We ran DFT-PBE on KTlTiF6 [P3m1] and found that its hole mass (harmonic mean over directions) is 2.019 m_e. When monoclinic ordered Ag5PS4I1.5Cl0.5 [Cm, No. 8] is calculated with DFT-PBEsol (remark: doubtful), the hole mass (harmonic mean over directions) is 1.234 m_e. When hexagonal BN [P-6m2, No. 187] is calculated with WC (remark: doubtful), the hole mass (harmonic mean over directions) is 0.910 m_e. When tetragonal ordered In0.5Al0.25Ga0.25Sb [I-42m, No. 121] is calculated with DFT-r2SCAN, the hole mass (harmonic mean over directions) is 0.090 m_e. We ran PBEsol+D3(BJ) on a two-dimensional structure of rhombohedral ordered InTe0.5Se0.5 [R3m, No. 160] (2-layer stack) and found that its hole mass (harmonic mean over directions) is 1.946 m_e. When monoclinic ZrTi2GeO8 [Pm, No. 6] is calculated with PBE+U (remark: doubtful), the hole mass (harmonic mean over directions) is 4.359 m_e. When Se2S [C2] is calculated with PBE+D3(BJ) (remark: doubtful), the hole mass (harmonic mean over directions) is 0.326 m_e. We ran DFT-PBEsol on rhombohedral Ca2MgP2O8 [R-3m, No. 166] (remark: doubtful) and found that its hole mass (harmonic mean over directions) is 3.147 m_e. When tetragonal CsRbPdHgI6 [I-4m2, No. 119] is calculated with DFT (LDA) (remark: doubtful), the hole mass (harmonic mean over directions) is 1.267 m_e. When orthorhombic ordered Sn0.25Ge0.5Si0.25O2 [Pmmn, No. 59] is calculated with SCAN, the hole mass (harmonic mean over directions) is 1.351 m_e. We ran DFT-r2SCAN on Cd4HgS5 [R3m] and found that its hole mass (harmonic mean over directions) is 0.312 m_e. When SrPb2MgNb2O9 [P-3m1] is calculated with r2SCAN+rVV10 (remark: doubtful), the hole mass (harmonic mean over directions) is 1.623 m_e.